Simulation summary

Formula; Space group; System; Functional; Remark; Result
2H-ScCuO2; P63/mmc; Pt(Sc) center, 1 of 8 replaced; PBEsol+SOC; -; "net spin magnetization integrated over the cell 0.980 μB; largest single-site spin moment (m_max) 0.516 μB; largest orbital moment magnitude on any atom 0.248 μB"
trigonal Cs2SnCl6; P-3m1; neutral Cs(i) center, supercell size: 27 atoms; PBEsol; doubtful: the moment doesn't fit the electron count, so bands are partly filled on this k-mesh; "net spin magnetization integrated over the cell 0.750 μB; largest single-site spin moment (m_max) 0.200 μB"
delafossite YCuO2; R-3m; H substituting for O, 1 in 14; r²SCAN; doubtful: the moment doesn't fit the electron count, so bands are partly filled on this k-mesh; "net spin magnetization integrated over the cell 0.556 μB; largest single-site spin moment (m_max) 0.012 μB"
LiNbO3-type ZnGeO3; R3c; Rh substituting for Ge, 1 in 8; r2SCAN+D3(BJ)-ATM; -; "net spin magnetization integrated over the cell 1 μB; largest single-site spin moment (m_max) 0.543 μB"